{"formula": "InGaZnO4 (IGZO)", "sg": "P2/m", "case": "N(O)-V(O) pair, ordered Ga and Zn rows, Q = -1, sites and coordination: O (2 × Ga at 1.88–2.15 Å + 2 × Zn at 1.97 Å) and O (2 × Ga at 1.90 Å + 2 × Zn at 1.99–2.34 Å)", "xc": "r²SCAN", "remark": "such values missed their lab check, which had only other elements", "Ga 2p XPS binding energy shift from the pristine host (initial-state approximation, one atom 3.6 Å away from the defect center) [eV]": -0.46}
{"formula": "O vacancy with added N near the interface of amorphous HfO2 on monolayer WSe2", "case": "z = 2.0 Å into amorphous HfO2, with z = 0 at interface 1", "xc": "r2SCAN+rVV10", "remark": "one site in one model; a metastable level in HSE06; includes a wider rearrangement of the stack; the same calculation in HSE06 missed its lab check", "thermodynamic charge transition level ε(+1/0) relative to the valence band maximum of monolayer WSe2 [eV]": 0.12}
{"formula": "amorphous In-Zn mixed oxide with a molar In-to-Zn ratio of 1:1", "case": "O atom (bonded to 3 In and 1 Zn; 3.67 Å from the defect) at interstitial H (charge +1; as a hydroxyl; nearest metals Zn at 2.5 Å, Zn at 2.6 Å, Zn at 2.6 Å, Zn at 2.7 Å and Zn at 2.7 Å)", "xc": "HSE06 on r2SCAN geometries", "remark": "such values missed their lab check; a learned potential made the glass; the structure isn't a minimum in HSE06; includes a lasting rearrangement of the glass", "¹⁷O quadrupole coupling C_Q (eQV_zz/h) [MHz]": 3.46}
{"formula": "an adatom of Sb on free-standing monolayer GaS", "xc": "HSE", "remark": "not checked against measurements", "E_form of the neutral state, Sb-rich limit (μ_Sb = bulk Sb) [eV]": 2.48}
{"formula": "a-In–Ga–Zn–O with cation ratio In:Ga:Zn = 5:1:3", "case": "In atom (bonded to 5 O; 2.60 Å from the defect) at interstitial H (charge +1; as a hydroxyl; nearest metals In at 2.6 Å, Zn at 2.6 Å, In at 2.6 Å, In at 2.6 Å and In at 2.7 Å)", "xc": "LAK on r2SCAN geometries", "remark": "such values missed their lab check, which had only other elements; a learned potential made the glass", "C_Q (e²qQ/h) of ¹¹⁵In [MHz]": -178}
{"formula": "amorphous Al2O3 with 7.2 OH per 100 Å² of surface", "case": "reaction O-H* + WCl5 → O-WCl4* + HCl at a full inhibitor layer of (dimethylamino)trimethylsilane (bound by SiMe3(NMe2) + H* → SiC3H9* + C2H7N; 2.7 per nm²), less one molecule per cell,, 1.11 nm² of surface per supercell", "xc": "HSE06-D3(BJ)//r2SCAN+rVV10", "remark": "not checked against measurements; one patch of a glass that a learned potential made; the slab has a lower form", "adsorbed-product state energy with respect to the isolated reactants [eV]": -2.27, "reaction energy from the separated reactants to the separated products [eV]": -1.79}
{"formula": "a-In–Ga–Zn–O with cation ratio In:Ga:Zn = 2:2:1", "case": "Ga atom (bonded to 4 O; 3.64 Å from the defect) at interstitial H (charge -1; as a hydroxyl; nearest metals Ga at 2.6 Å, In at 2.6 Å, Ga at 2.6 Å, In at 2.7 Å and Ga at 3.1 Å)", "xc": "r²SCAN", "remark": "not checked against measurements; a learned potential made the glass; it may ionize in a larger cell; metals trap two of the electrons, and in HSE06 such forms are almost never as stable as charge +1; without the cell's charged background, about 0.2 eV higher per unit of positive charge; with the core hole its sign may differ", "Ga 1s binding energy shift in the initial-state approximation, relative to the Ga mean in the pristine film [eV]": 0.18, "initial-state chemical shift of the Ga 1s XPS binding energy from the same atom's defect-free value [eV]": 0.05}
{"formula": "amorphous SiO2 with 4.1 OH per 100 Å² of surface", "case": "reaction OH* + nPrCOOH → C4H7O2* + H2O (nPrCOOH = butanoic acid), 1.45 nm² surface unit cell, gas-phase pressure of 10 Pa", "xc": "transition-state theory on HSE06-D3(BJ)//r2SCAN+rVV10", "remark": "not checked against measurements; one patch of a glass that a learned potential made; the slab has a lower form", "Ea,des of the gaseous product at 250 °C (Arrhenius) [eV]": 0.54, "log10 k_des (k_des in s⁻¹) for the gaseous product at 250 °C": 10.4}